Simulation summary

[Ge(C6H5O)(OH)4]⁻(aq), trigonal bipyramidal, singlet, ligand bound by 1 phenolic O; ligand, in any protonation state: phenolate
functional: ωB97M-V/SMD//B3LYP-D4 with no outer waters
IAO charge on Ge: 1.70 e
intrinsic atomic orbital charge on the phenolate ligand: -0.63 e
average IAO charge per hydroxide ligand: -0.52 e
IAO partial charge of the most positively charged hydrogen atom: 0.398 e